Simulation summary

At the r2SCAN+rVV10 level, ZnInPSe (R3m) shows a net magnetization of 0.0 Bohr magnetons per atom.